Crystal, Space group, Case, Theory, Result
Pd₄InAl, #11, -, r2SCAN+rVV10, heat of formation -0.69 eV/atom
Sc₂O₂Se, #194, -, r2SCAN+rVV10, bulk modulus B 142 GPa
LiNd₃CuTa(Te₂O₆)(SO₄)₄(TeO₃)₂, #1, -, r2SCAN+U, volume 13.7 Å3/atom
CsNaLiAlO₃, #9, -, PBE0, calculated Eg (direct) 5.57 eV; theoretical density 3.72 g cm⁻³
BaSrAlTaO₆, #194, (101̄3)-oriented surface, DFT-r2SCAN, surface energy 1.46 J/m^2
ReIr, #187, -, DFT-r2SCAN, heat of formation -0.21 eV/atom
Ag₂CdSiTe₃Se, #8, neutral Se vacancy, r2SCAN+rVV10, change in total cell magnetization due to one vacancy 0.00 μ_B
CuFeO(PO4), Pnma, -, r2SCAN+U, magnetic moment per atom 0.00 μB/atom